Simulation summary

Formula, Case, Theory, Remark, Net spin on the atom (in its Voronoi cell) [electrons]
c-Si, "complex formed by substitutional As and a C interstitial defect (As_Si–C_i), charge 0, spin 1/2, about Cs symmetry, nucleus: Si with 4 Si at 2.35 to 2.36 Å, 5.38 Å from the atom with the most spin, mean of 2 alike", PBEsol on HSE06 geometries, sensitive to the k-mesh, 0.010